DFT results

- BaCaSb (space group P4/nmm), (100) surface, 4.9 Å film: HSE06 hybrid DFT density of states within about 0.2 eV of the Fermi energy 1.249 states/eV per atom
- NbMo (space group Fd-3m), (110) surface, 9.0 Å film: optPBE-vdW (remark: doubtful) density of states within about 0.2 eV of the Fermi energy 0.955 states/eV per atom
- RuPdGa₂(110) (space group Fm3̄m, No. 225), d_slab = 10.7 Å: DFT-LDA (remark: doubtful) density of states within about 0.2 eV of the Fermi energy 0.436 states/eV per atom
- YPd₂Sb(101̄0) (space group P6₃/mmc, No. 194), d_slab = 11.7 Å: HSE06 hybrid DFT density of states within about 0.2 eV of the Fermi energy 0.488 states/eV per atom
- TiCoGeSi(100) (space group Pmn2₁, No. 31), d_slab = 3.8 Å: WC density of states within about 0.2 eV of the Fermi energy 1.149 states/eV per atom
- GdCu₂In (space group Fm3̄m, No. 225): N12 density of states within about 0.2 eV of the Fermi energy 0.578 states/eV per atom, ⟨vF⟩ 4.319 10⁵ m/s, near-EF spin polarization -38.78 %, maximum spin magnetic moment on a single atom 6.702 Bohr magnetons
- VMnAl2, (110) film, about 12 Å thick, with Ga for the outermost Al: r2SCAN meta-GGA (remark: doubtful) density of states within about 0.2 eV of the Fermi energy 0.328 states/eV per atom, near-EF spin polarization -4.77 %, maximum spin magnetic moment on a single atom 3.417 Bohr magnetons
- LaTaGe(100) (space group P4/nmm, No. 129), d_slab = 6.1 Å: r2SCAN+SOC density of states within about 0.2 eV of the Fermi energy 1.073 states/eV per atom
- La₃Rh₂AgIn₃(101̄0) (space group P6̄2m, No. 189), d_slab = 19.6 Å: r2SCAN meta-GGA density of states within about 0.2 eV of the Fermi energy 0.633 states/eV per atom
- MgAgCuIn(110) (space group F4̄3m, No. 216), d_slab = 6.9 Å: DFT (PBEsol) (remark: doubtful) density of states within about 0.2 eV of the Fermi energy 0.334 states/eV per atom
- Nb₂ZnAl₃(101̄0) (space group P6₃/mmc, No. 194), d_slab = 13.3 Å: MS1 density of states within about 0.2 eV of the Fermi energy 0.482 states/eV per atom
- Ca₂Cu₃Ga(101̄0) (space group P6₃/mmc, No. 194), d_slab = 4.6 Å: DFT (PBEsol) density of states within about 0.2 eV of the Fermi energy 0.638 states/eV per atom